Within PBEsol at r2SCAN's lattice, Ga on In's site next to N on O's site in bixbyite In2O3 [Ia-3] (charge 0, C1 symmetry) is found to have a length of the defect's N-Ga bond of 2.004 Å.